DFT results

At the r²SCAN level, LaCo13 (space group Fm-3c) shows a site-projected magnetic moment of La of -0.27 μ_B.
At the r2SCAN+U level, Mg2MnF6 (space group P42/mnm) shows a site-projected magnetic moment of Mn of 4.25 μ_B.
According to r2SCAN+rVV10, Y4SnBiN (space group Cmcm) has a site-projected magnetic moment of Sn of -0.05 μ_B, a site-projected magnetic moment of Bi of -0.03 μ_B and a site-projected magnetic moment of N of -0.03 μ_B.
According to r²SCAN, Ni6PdCu5 (space group Immm) has a site-projected magnetic moment of Pd of 0.22 μ_B.